At the MS-PBEl level, Al4BaSr (#216) shows a density of electronic states g(E) within roughly 0.2 eV on either side of the Fermi level of 0.524 states/eV per atom.
According to r2SCAN meta-GGA, CoGe2IrLu (#119) ((001)-plane biaxial strain: +1.5%) has a density of electronic states g(E) within roughly 0.2 eV on either side of the Fermi level of 0.422 states/eV per atom, a strain-induced change in total energy of 6.190 meV per atom and a direction-averaged in-plane stress σip (positive for tension) of 3.856 GPa.
At the r2SCAN+rVV10+SOC level, CrGa2S4 (P-3m1) shows a density of electronic states g(E) within roughly 0.2 eV on either side of the Fermi level of 0.494 states/eV per atom, a largest on-site spin moment of 3.629 Bohr magnetons and a maximum magnitude of the site-projected orbital moment of 0.017 Bohr magnetons.
At the SOGGA11 level, AlBaCaCu (#160) (using the BaCaCuGa cell parameters) shows a density of electronic states g(E) within roughly 0.2 eV on either side of the Fermi level of 0.919 states/eV per atom and an avg. Fermi velocity vF of 2.680 10⁵ m/s.
According to DFT-LDA, MoNTa (#129) has a density of electronic states g(E) within roughly 0.2 eV on either side of the Fermi level of 0.263 states/eV per atom.
At the SG4 level, InPdPt (#12) shows a density of electronic states g(E) within roughly 0.2 eV on either side of the Fermi level of 0.337 states/eV per atom.
At the LDA (VWN) level, Cu2NiPt (P4/mmm) (on the lattice of Cu2NiCo) (remark: doubtful: the average over energy may be far from the value at the Fermi level itself, and can even change the other way) shows a density of electronic states g(E) within roughly 0.2 eV on either side of the Fermi level of 0.984 states/eV per atom.
According to GAM, La2Ge2Se (R-3m) has a density of electronic states g(E) within roughly 0.2 eV on either side of the Fermi level of 0.498 states/eV per atom.
According to HSE06 hybrid DFT, InSi2SrZn (#44) has a density of electronic states g(E) within roughly 0.2 eV on either side of the Fermi level of 0.194 states/eV per atom.
At the r2SCAN+SOC level, Mo5NbZr2 (#12) (using the Ti2NbMo5 cell parameters) shows a density of electronic states g(E) within roughly 0.2 eV on either side of the Fermi level of 0.776 states/eV per atom.
At the LAK level, Al2Sn2Se3S (Fmm2) shows a density of electronic states g(E) within roughly 0.2 eV on either side of the Fermi level of 0.252 states/eV per atom.
According to AM05, BaGaZn (#194) has a density of electronic states g(E) within roughly 0.2 eV on either side of the Fermi level of 0.866 states/eV per atom.
At the BEEF-vdW level, NbTaSi2C4 (P3m1) (-2.4% uniaxial strain along [11-20]) shows a density of electronic states g(E) within roughly 0.2 eV on either side of the Fermi level of 0.404 states/eV per atom, a strain-induced change in total energy of 7.604 meV per atom and a uniaxial stress (tension positive) of -8.116 GPa.
According to HSE06 hybrid DFT, Ca3Cu2 (#71) has a density of electronic states g(E) within roughly 0.2 eV on either side of the Fermi level of 0.637 states/eV per atom.
At the r2SCAN-L level, AlO4W (#65) ((001)-plane biaxial strain: +1%) shows a density of electronic states g(E) within roughly 0.2 eV on either side of the Fermi level of 0.179 states/eV per atom, a strain-induced change in total energy of 2.810 meV per atom and a direction-averaged in-plane stress σip (positive for tension) of 5.040 GPa.
At the DFT (PBEsol) level, Ti2VAu (Ama2) (remark: doubtful: the average over energy may be far from the value at the Fermi level itself, and can even change the other way) shows a density of electronic states g(E) within roughly 0.2 eV on either side of the Fermi level of 0.802 states/eV per atom.